Simulation summary

LaRhSi(111) slab in P2_13, no. 198, terminated by a half layer of La over Rh and, on the other side, terminated by a half layer of La over Si | r2SCAN | mean surface energy 1.50 J/m² | mean tensile surface stress averaged over directions 1.3 N/m
Ti2PbC in P63/mmc, (10-11) surface, ending in Ti over C and, on the other side, ending in Pb over Ti and C | r2SCAN | mean surface energy 1.55 J/m² | mean tensile surface stress averaged over directions 2.6 N/m
CaLaIr2Ga(101) slab in Imm2, no. 44, terminated by La over 2 Ir and, on the other side, terminated by Ga over Ca | r2SCAN | mean surface energy 1.13 J/m² | mean tensile surface stress averaged over directions 1.8 N/m
YRhIn in P-62m, (0001) surface, ending in Rh2In3 over Y3Rh and, on the other side, ending in Y3Rh over Rh2In3 | r2SCAN | mean surface energy 1.37 J/m² | mean tensile surface stress averaged over directions 0.8 N/m
Ag3Sb(010) slab in Pmmn, no. 59, terminated by AgSb over 2 Ag and, on the other side, terminated by 2 Ag over AgSb | r2SCAN | mean surface energy 0.62 J/m² | mean tensile surface stress averaged over directions 1.0 N/m
W3MoSe4S4 in P-6m2, (0001) surface, ending in S over W, S, Se and Mo and, on the other side, ending in Se over W | r2SCAN+rVV10 | mean surface energy 0.20 J/m² | cleavage energy 24.9 meV/Å² | mean tensile surface stress averaged over directions 0.0 N/m
Ag4TeS5(101) slab in I4/m, no. 87, terminated by S over Ag, S and Ag and, on the other side, terminated by Ag over S, Ag, S and Te | r2SCAN | mean surface energy 0.37 J/m² | mean tensile surface stress averaged over directions 0.1 N/m
PrIrP(101) slab in I4_1md, no. 109, terminated by Pr over Ir and, on the other side, terminated by Pr over P | r2SCAN | mean surface energy 1.33 J/m² | mean tensile surface stress averaged over directions 1.2 N/m
Li4TaO5(100) slab in I4/m, no. 87, terminated by Li over O and, on the other side, terminated by LiO over TaO | r2SCAN | mean surface energy 0.62 J/m² | mean tensile surface stress averaged over directions 0.5 N/m
CuAu-I InAlAs2(100) slab, terminated by InAs over AlAs and, on the other side, terminated by AlAs over InAs | r2SCAN+rVV10 | mean surface energy 0.82 J/m² | empty surface states below conduction bottom 0.18 eV | mean tensile surface stress averaged over directions 0.6 N/m
Sc2RhCuGa4(001) slab in Amm2, no. 38, terminated by Sc over 2 Ga and Rh and, on the other side, terminated by Sc over 2 Ga and Cu | r2SCAN | mean surface energy 1.34 J/m² | mean tensile surface stress averaged over directions 0.4 N/m
antiperovskite Fe3RhN(110) slab, terminated by FeRhN over 2 Fe and, on the other side, terminated by 2 Fe over FeRhN | r2SCAN | mean surface energy 2.11 J/m² | mean tensile surface stress averaged over directions -0.3 N/m
Heusler Ru2CrSn(100) slab, terminated by CrSn over 2 Ru and, on the other side, terminated by 2 Ru over CrSn | r2SCAN | mean surface energy 2.66 J/m² | mean tensile surface stress averaged over directions 1.9 N/m
Ta4Mn3Fe(001) slab in Pmmm, no. 47, terminated by TaFe over TaMn and, on the other side, terminated by TaMn over TaMn and TaMn | r2SCAN | mean surface energy 2.76 J/m² | mean tensile surface stress averaged over directions 2.9 N/m
Ti3S4(10-10) slab in P6_3/m, no. 176, terminated by S over S and TiS and, on the other side, terminated by Ti over S | r2SCAN | mean surface energy 0.91 J/m² | mean tensile surface stress averaged over directions 0.3 N/m
Mg2RhZn(110) slab in Cmcm, no. 63, terminated by 2 Zn over Mg and, on the other side, terminated by Mg over Rh | r2SCAN | mean surface energy 1.38 J/m² | mean tensile surface stress averaged over directions 1.1 N/m